First-principles data

berndtite (tin disulfide) [P-3m1, #164] by DFT (LDA) → lowest optical phonon at the zone centre (negative if imaginary) 202.7 cm⁻¹
rhombohedral ordered Cd0.5Mg0.5S0.5Se0.5 [R3m, #160] by DFT (r2SCAN) → lowest optical phonon at the zone centre (negative if imaginary) 30.88 cm⁻¹